monoclinic ordered Al₀.₆₂₅In₀.₁₂₅Ga₀.₂₅Te₀.₅Se₀.₅ (Pm); HSE06+D3; energy of mixing ΔE_mix (reference states: In₃GaTe₂Se₂ and Al₃GaTe₂Se₂, both in space group R3m) -0.080 meV per atom